crystal  space group  experiment  method  bulk modulus K [GPa]
Ag3Ge  Pm-3m  -  PET-OMAD-S (machine-learned potential)  99
Ge2BiSbS5  R3m  -  rVV10  37
Cd3HgBe2Te6  P3m1  -  SevenNet-0+D3(BJ) (machine-learned potential)  47
PtPdZn  I4mm  -  GGA-PBEsol  205
CoNi3Al8  Pm-3m  -  GGA-PBEsol  122
SnSi5C6  C222  -  r2SCAN meta-GGA  209
Li4CuNCl2  Immm  -  GGA-PBEsol  41
Ti2IrSi2  P4/mbm  -  PET-OMat-S (machine-learned potential)  177
ZrSnPt6  Fm-3m  -  GGA-PBEsol  240
PtCu3  I4/mmm  -  GGA-PBEsol  197
ScSb2InO6  R3  -  GGA-PBEsol  43
Hg2As3P  Pc  -  PET-OMat-S (machine-learned potential)  41
MnFePt2Ni8  C2/m  -  GGA-PBEsol  226
Rb2TlI3  Immm  -  PET-OMat-S (machine-learned potential)  11
HfRuRhIn  F-43m  -  SevenNet-0 (machine-learned potential)  190
BeO  F-43m  BeO (wurtzite, P63mc): bulk modulus 222.83 GPa (298 K, isothermal, Hill average of single-crystal elastic constants, ultrasonic pulse)  AFQMC  225
RuIrAu2  I-4m2  -  HSE06 hybrid DFT  249
CuNO3  R-3c  -  GGA-PBEsol  86
Sc2NiZn  Fm-3m  -  PET-OMat-S (machine-learned potential)  86
LiLuPdSn  F-43m  -  DFT-LDA  107
Zr2Ta3Ir  R-3m  -  MACE-MPA-0 (machine-learned potential)  158
Mg2CdIr9  Imm2  -  MACE-MPA-0 (machine-learned potential)  238
CsGeO6I  P312  -  GGA-PBEsol  58
MgRh2AgB  P4/mmm  -  GGA-PBEsol  166